Simulation summary

With rev-vdW-DF2, we obtain for a parallel bilayer of GaSe-type AlS on GaS in AbbA BccB stacking (stacking written from the bottom layer up, anion sites capitalized, lattice mismatch fully accommodated by strain) (remark: not checked against measurements) a vacuum-aligned VBM (upper-side vacuum) of -6.167 eV and a CBM energy referenced to the top-surface vacuum level of -4.333 eV.

Calculations on a bilayer of α-In2Se3-type Al2Se3 (fourfold side up) on α-In2Se3-type Al2Se3 (fourfold side down) in AbBcA CaBbC stacking (site order: bottom to top, uppercase = anion) with LDA (remark: not checked against measurements) yield a vacuum-aligned VBM (upper-side vacuum) of -4.773 eV and a CBM energy referenced to the top-surface vacuum level of -3.383 eV.

With HSE06 on r2SCAN+rVV10 geometries, we obtain for a bilayer of SnSSe (Se-Sn-S from the bottom) on ZrS2 in AbC BaC stacking (sites lettered from the bottom, anions in capitals, strained to a common lattice) (remark: not checked against measurements) a valence band edge E_v at the zone centre relative to the vacuum above the top surface of -6.817 eV, a VBM weight on layer 1 from the bottom of 0.00 %, a VBM weight on layer 2 from the bottom of 100 %, an energy of the conduction band bottom at M with the top-side vacuum level set to zero of -5.421 eV, a layer-projected weight of the conduction band minimum (CBM) on layer 1 from the bottom of 85 % and a layer-projected weight of the conduction band minimum (CBM) on layer 2 from the bottom of 15 %.

Calculations on a ZrSSe monolayer on a GaSe monolayer in AbbA CbA stacking, with ZrSSe ordered S-Zr-Se from the bottom (stacking written from the bottom layer up, anion sites capitalized, lattice mismatch fully accommodated by strain) with r2SCAN+rVV10 (remark: not checked against measurements) yield a VBM relative to the vacuum level above (at 0.18 of the way from Γ to K) of -6.070 eV, a VBM weight on layer 1 from the bottom of 88 %, a VBM weight on layer 2 from the bottom of 12 %, an energy of the conduction band bottom at M with the top-side vacuum level set to zero of -5.220 eV, a layer-projected weight of the conduction band minimum (CBM) on layer 1 from the bottom of 1 % and a layer-projected weight of the conduction band minimum (CBM) on layer 2 from the bottom of 99 %.

Calculations on a ZrS₂/CuBiP₂S₆ heterostructure (monolayer on polar monolayer) (cells: √3×√3 on 1×1, rotation: 30°, strained to fit: polar layer, its dipole: toward ZrS₂, its contact side: with Cu) with HSE06 on r2SCAN+rVV10 geometries (remark: not checked against measurements) yield a valence band maximum relative to the vacuum above (at 0.47 of the way from Γ to M in the supercell's folded zone) of -6.485 eV, a VBM weight on layer 1 from the bottom of 98 %, a VBM weight on layer 2 from the bottom of 2 %, a conduction band minimum at M of the folded supercell zone, referenced to the vacuum above of -5.105 eV, a layer-projected weight of the conduction band minimum (CBM) on layer 1 from the bottom of 1 % and a layer-projected weight of the conduction band minimum (CBM) on layer 2 from the bottom of 99 %.

Calculations on a bilayer of GaSe-type GaInS2 (S-In-Ga-S from the bottom) on HfSe2 in AbC AccA stacking (stacking written from the bottom layer up, anion sites capitalized, lattice mismatch fully accommodated by strain) with HSE06 on r2SCAN+rVV10 geometries (remark: not checked against measurements) yield a valence band edge E_v at the zone centre relative to the vacuum above the top surface of -5.660 eV, a VBM weight on layer 1 from the bottom of 100 %, a VBM weight on layer 2 from the bottom of 0.00 %, an energy of the conduction band bottom at M with the top-side vacuum level set to zero of -4.464 eV, a layer-projected weight of the conduction band minimum (CBM) on layer 1 from the bottom of 99 % and a layer-projected weight of the conduction band minimum (CBM) on layer 2 from the bottom of 1 %.

Calculations on bilayer ZnBr₂ in the CdI₂ structure, parallel, AbC AbC stacked (site order: bottom to top, uppercase = anion) with LDA (remark: not checked against measurements) yield a vacuum-aligned VBM (upper-side vacuum) of -6.989 eV and a CBM energy referenced to the top-surface vacuum level of -3.706 eV.

Calculations on a bilayer of SnSSe (Se-Sn-S from the bottom) on SnSSe (S-Sn-Se from the bottom) in AbC AcB stacking (sites lettered from the bottom, anions in capitals) with HSE06 on r2SCAN+rVV10 geometries (remark: not checked against measurements) yield a VBM energy at 0.08 of the Γ→M path referenced to the vacuum level above of -6.854 eV, a VBM weight on layer 1 from the bottom of 51 %, a VBM weight on layer 2 from the bottom of 49 %, an energy of the conduction band bottom at M with the top-side vacuum level set to zero of -5.292 eV, a layer-projected weight of the conduction band minimum (CBM) on layer 1 from the bottom of 42 % and a layer-projected weight of the conduction band minimum (CBM) on layer 2 from the bottom of 58 %.